When AlCoPt (space group P-62m, hexagonal) is calculated with PBEsol+DMFT, the computed band-gap energy is 0.0 eV.